Simulation summary

With MS0, we obtain for Sc$_4$Sb$_3$Se in Cmmm, no. 65 a density of electronic states g(E) within roughly 0.4 eV on either side of the Fermi level of 0.308 states/eV per atom.
Calculations on Pb$_{\mathrm{W}}$ in tungsten digermanide in I4/mmm, no. 139 (with 20% lead) with hybrid DFT (HSE06) yield a density of electronic states g(E) within roughly 0.4 eV on either side of the Fermi level of 0.305 states/eV per atom.